Simulation summary

| Crystal | Symmetry | Case | Functional | Remark | q_min (most negative stable charge) [e] |
|---|---|---|---|---|---|
| baddeleyite-type hafnium oxide | - | Si-Sr pair (Si_Hf–Sr_Hf) | HSE06 | some electrons of Si_Hf–Sr_Hf(-4) may be the host's own; shallow levels aren't counted | -4 |
| monoclinic ZrO2 | P21/c | Sr on Zr's site next to Ti on Zr's site | HSE06 | shallow levels aren't counted | -3 |